First-principles data

Within r2SCAN+rVV10, Ba2MnInS5 (Cmc2_1) is found to have an E_f of -1.55 eV atom⁻¹.
FeHC5O4 (C2/m) was studied in DFT (r2SCAN), where its E_f equals -0.73 eV atom⁻¹.
Li6CaBr8 (Fm-3m) was studied in DFT (r2SCAN), where its E_f equals -1.83 eV atom⁻¹.
Within DFT (r2SCAN), TlNpF5 (Immm) is found to have an E_f of -3.36 eV atom⁻¹.
Ta2MnRu3 (P4/mmm) was studied in DFT (r2SCAN), where its E_f equals -0.43 eV atom⁻¹.
Within DFT (r2SCAN), MgHfPd4Zn2 (P4/mmm) is found to have an E_f of -0.67 eV atom⁻¹.
Within r2SCAN+rVV10, Ag2MnAsSe4 (I-4) is found to have an E_f of -0.24 eV atom⁻¹.
Within r2SCAN+rVV10, SrPbHgCl6 (P-31c) is found to have an E_f of -1.67 eV atom⁻¹.
NaFe(TeO3)2 (Pbca) was studied in r2SCAN+U, where its E_f equals -1.48 eV atom⁻¹.
Within DFT (r2SCAN), Au7Ga (Fm-3m) is found to have an E_f of -0.02 eV atom⁻¹.
Na2AgSb (Cmcm) was studied in r2SCAN+rVV10, where its E_f equals -0.42 eV atom⁻¹.
Within DFT (r2SCAN), V2Fe3Al (Cmmm) is found to have an E_f of -0.13 eV atom⁻¹.